Simulation summary

amorphous gallium zinc oxide with an atomic Ga:Zn ratio of 2:1, O atom (bonded to 1 Ga and 2 Zn; 3.47 Å from the defect) at interstitial H (charge -1; as H on metal; nearest metals Ga at 1.6 Å, Ga at 3.3 Å, Ga at 3.4 Å, Ga at 3.5 Å and Ga at 3.5 Å)
functional: r2SCAN
remark: not checked against measurements; a learned potential made the glass; usually not the lowest form at this charge; without the cell's charged background, about 0.2 eV higher per unit of positive charge; with the core hole its sign may differ
initial-state oxygen 1s core-electron binding energy minus its mean value in the film without defects: -0.07 eV
initial-state contribution to the O 1s binding energy shift, referenced to the same atom with no defect present: 0.05 eV

interstitial V in amorphous Ru₄₆W₂₈N₂₆, relaxation started from the biggest holes in the network, averaged over sites
functional: RPBE on r2SCAN geometries
remark: the same calculation in r2SCAN missed its lab check; a learned potential made the glass; some hops end in hardly any well; the glass settled further at some sites; single hops understate the barrier to diffusion
E_m of the easiest single hop: 0.91 eV
insertion energy at the transition state of the easiest hop, with respect to bulk V: 0.27 eV